Computed values

Q: What does PBEsol give for hexagonal Na6 S1 Se3 Zn1 (P63mc)?
A: The energy of mixing from Na6ZnSe4 and Na6ZnS4 in the P63mc structure is 2.775 meV/atom.